Calculated properties

* TiF3 adsorbed on Si-terminated C54-TiSi2(111): rev-vdW-DF2 zero-point energy change on adsorption 0.03 eV, net Bader charge on the adsorbate 0.01 e, work function change on adsorption (one adsorbate per 1.36 nm²) 0.44 eV, highest harmonic wavenumber of the adsorbate 716 cm-1